Simulation summary

We ran r²SCAN on Na<sub>5</sub>Al(PO<sub>4</sub>)<sub>2</sub>F<sub>2</sub> (P-3) (T = 300 K) and found that its κ<sub>lat</sub> is 1.3 W/mK, its isotopically pure κ<sub>ph</sub> is 1.3 W/mK, its κ<sub>lat</sub> (grain size 100 nm) is 1.3 W/mK, its lattice component of thermal diffusivity is 0.50 mm²/s, its isochoric heat capacity Cv is 2.63 MJ/(m³ K) and its anharmonic linewidth/frequency (heat-capacity-weighted, %) is 4.8.
We ran r²SCAN on SrYCuS3 (Pnma) (at 300 K) and found that its κ<sub>L</sub>,a is 1.8 W/mK, its b-direction phonon thermal conductivity k<sub>ph</sub> is 3.9 W/mK and its phonon thermal conductivity parallel to c is 1.7 W/mK.
When Mn<sub>2</sub>CrGeS<sub>6</sub> (R3) (T = 300 K) is calculated with r²SCAN (remark: metallic, and in good metals electrons carry most of the heat; the lattice part leaves out scattering by electrons, so may be too high), the κ<sub>lat</sub> is 3.3 W/mK, the isotopically pure κ<sub>ph</sub> is 3.3 W/mK, the κ<sub>lat</sub> (grain size 100 nm) is 2.3 W/mK, the lattice component of thermal diffusivity is 1.6 mm²/s, the isochoric heat capacity Cv is 2.10 MJ/(m³ K) and the anharmonic linewidth/frequency (heat-capacity-weighted, %) is 2.0.
When Sr<sub>6</sub>CaHf(BO<sub>3</sub>)<sub>6</sub> (R-3) (T = 300 K) is calculated with r²SCAN, the κ<sub>L</sub>,a is 1.3 W/mK, the b-direction phonon thermal conductivity k<sub>ph</sub> is 1.3 W/mK and the phonon thermal conductivity parallel to c is 1.6 W/mK.
When Y<sub>2</sub>Te<sub>4</sub>O<sub>11</sub> (C2/c) (T = 600 K) is calculated with r²SCAN, the κ<sub>lat</sub> is 1.6 W/mK, the isotopically pure κ<sub>ph</sub> is 1.6 W/mK, the κ<sub>lat</sub> (grain size 100 nm) is 1.4 W/mK, the lattice component of thermal diffusivity is 0.59 mm²/s, the isochoric heat capacity Cv is 2.65 MJ/(m³ K) and the anharmonic linewidth/frequency (heat-capacity-weighted, %) is 5.5.
When MgMn<sub>2</sub>GaO<sub>6</sub> (P1) (T = 600 K) is calculated with r2SCAN+U, the κ<sub>L</sub>,a is 5.2 W/mK, the b-direction phonon thermal conductivity k<sub>ph</sub> is 5.1 W/mK and the phonon thermal conductivity parallel to c is 5.5 W/mK.
We ran r²SCAN on Mg2GeO4 (Pnma) (at 300 K) and found that its κ<sub>lat</sub> is 8.1 W/mK, its isotopically pure κ<sub>ph</sub> is 8.3 W/mK, its κ<sub>lat</sub> (grain size 100 nm) is 5.4 W/mK, its lattice component of thermal diffusivity is 2.9 mm²/s, its isochoric heat capacity Cv is 2.76 MJ/(m³ K) and its anharmonic linewidth/frequency (heat-capacity-weighted, %) is 1.5.
We ran r2SCAN+rVV10 on LiSrSb (Pnma) (T = 600 K) and found that its κ<sub>L</sub>,a is 1.5 W/mK, its b-direction phonon thermal conductivity k<sub>ph</sub> is 1.9 W/mK and its phonon thermal conductivity parallel to c is 1.2 W/mK.
When BaP<sub>3</sub> (P2<sub>1</sub>/c) (T = 300 K) is calculated with r2SCAN+rVV10, the κ<sub>L</sub>,a is 1.9 W/mK, the b-direction phonon thermal conductivity k<sub>ph</sub> is 1.5 W/mK and the phonon thermal conductivity parallel to c is 2.0 W/mK.
When Li3Y(BO3)2 (P21/c) (at 600 K) is calculated with r²SCAN, the κ<sub>lat</sub> is 2.0 W/mK, the isotopically pure κ<sub>ph</sub> is 2.0 W/mK, the κ<sub>lat</sub> (grain size 100 nm) is 1.8 W/mK, the lattice component of thermal diffusivity is 0.57 mm²/s, the isochoric heat capacity Cv is 3.47 MJ/(m³ K) and the anharmonic linewidth/frequency (heat-capacity-weighted, %) is 5.2.
We ran r2SCAN+rVV10 on rock-salt PbTe (T = 300 K) and found that its κ<sub>lat</sub> is 1.9 W/mK, its isotopically pure κ<sub>ph</sub> is 1.9 W/mK, its κ<sub>lat</sub> (grain size 100 nm) is 1.6 W/mK, its lattice component of thermal diffusivity is 1.5 mm²/s, its isochoric heat capacity Cv is 1.20 MJ/(m³ K) and its anharmonic linewidth/frequency (heat-capacity-weighted, %) is 5.0. Measurements on it find a thermal conductivity of 0.024 W/(cm K) (273 K).
When CaAgAsO<sub>4</sub> (Cmcm) (T = 300 K) is calculated with r²SCAN, the κ<sub>L</sub>,a is 2.4 W/mK, the b-direction phonon thermal conductivity k<sub>ph</sub> is 2.1 W/mK and the phonon thermal conductivity parallel to c is 4.4 W/mK.